DFT results

| Crystal | Case | Method | Remark | Result |
|---|---|---|---|---|
| amorphous phase of In-Ga-Zn-O with 1:4:1 cation stoichiometry | O atom (neighbours Ga at 1.86 Å (which has 4 O), Ga at 1.91 Å (5 O), In at 2.17 Å (5 O)), melt-quench model no. 3, without defects | LAK ΔSCF on r2SCAN geometries | not checked against measurements; a learned potential made the glass | O 1s core-level binding energy shift relative to the O average in the defect-free film -0.36 eV |
| hydroxylated (0001) surface of wurtzite ZnO with 5.6 bridging OH groups per nm² | O atom (in C9H21O3Ti; bonded to C and Ti, and to Zn of the surface) of the adsorbed product of the step O-H* + Ti(OiPr)4 → O-Ti(OiPr)3* + iPrOH, adsorbed at an areal density of 0.92/nm² | r2SCAN ΔSCF on r2SCAN+rVV10 geometries | not checked against measurements; the slab has an unscreened polarization field; the product may have lower forms | ΔEB O 1s vs. gas-phase Ti(OiPr)4 O bonded to C and Ti -2.22 eV; initial-state part of the O 1s shift (relative to O bonded to C and Ti in gaseous Ti(OiPr)4) -1.29 eV; final-state (screening) part of the O 1s shift (relative to O bonded to C and Ti in gaseous Ti(OiPr)4) -0.93 eV |
| amorphous Al2O3 on β-Ga2O3(-201) | O atom (bonded to 3 Al at 1.78 to 1.84 Å; 4.6 Å from the defect's centre; 3.6 Å into the amorphous Al2O3 from the other interface) at an O vacancy (charge +2; 5.4 Å into the amorphous Al2O3 from the interface) in a stack | r2SCAN ΔSCF on HSE06 geometries | atoms' shifts narrowly missed their lab check; one small model of the interface; the glass has partly ordered; includes a wider rearrangement of the stack; atoms move off their sites | O 1s core-level shift (CLS) referenced to the same atom in the defect-free cell 1.38 eV |
| amorphous In₂O₃ | O atom (neighbours In at 2.00 Å (which has 5 O), In at 2.07 Å (5 O), In at 2.12 Å (5 O)), melt-quench model no. 5, without defects | r2SCAN ΔSCF | not checked against measurements; a learned potential made the glass | O 1s core-level binding energy shift relative to the O average in the defect-free film -0.06 eV |
| amorphous In-Ga oxide (In:Ga = 1:2) | O atom (neighbours Ga at 1.83 Å (which has 4 O), Ga at 1.89 Å (4 O), In at 2.16 Å (4 O)), defect-free, quenched sample 4 | HSE06 ΔSCF on r2SCAN geometries | not checked against measurements; a learned potential made the glass | O 1s core-level binding energy shift relative to the O average in the defect-free film 0.78 eV |
| amorphous In-Zn oxide (In:Zn = 1:5) | O atom (neighbours Zn at 1.93 Å (which has 4 O), Zn at 1.97 Å (4 O), Zn at 2.03 Å (4 O), In at 2.14 Å (5 O); 2.63 Å from the defect) at interstitial H (charge -1; as H on metal; nearest metals In at 1.8 Å, Zn at 1.8 Å, Zn at 2.8 Å, Zn at 2.9 Å and Zn at 3.0 Å) | r2SCAN ΔSCF | not checked against measurements; a learned potential made the glass; usually not the lowest form at this charge; without the cell's charged background, about 0.2 eV higher per unit of positive charge | O 1s core-level binding energy shift relative to the O average in the defect-free film -0.22 eV |
| amorphous phase of In-Ga-Zn-O with 1:2:1 cation stoichiometry | O atom (neighbours Ga at 1.88 Å (which has 4 O), Ga at 1.99 Å (4 O), Zn at 2.11 Å (4 O), Ga at 2.12 Å (4 O); 3.59 Å from the defect) at interstitial H (charge -1; as H on metal; nearest metals Ga at 1.6 Å, In at 2.1 Å, Zn at 2.9 Å, Zn at 3.4 Å and Zn at 3.4 Å) | LAK ΔSCF on r2SCAN geometries | not checked against measurements; a learned potential made the glass; usually not the lowest form at this charge; includes a lasting rearrangement of the glass; without the cell's charged background, about 0.2 eV higher per unit of positive charge | O 1s core-level binding energy shift relative to the O average in the defect-free film 0.70 eV |
| hexagonal La₂O₃ | Oᵢ-Oᵢ pair, charge -2, on the O site with 6 La at 2.73 Å, atom: O with 6 La at 2.50 to 2.62 Å and 8 O at 2.65 to 3.10 Å, part of the defect | HSE06 ΔSCF on r2SCAN geometries | such values missed their lab check | O 1s binding energy minus its site-averaged value in the defect-free lattice -1.25 eV |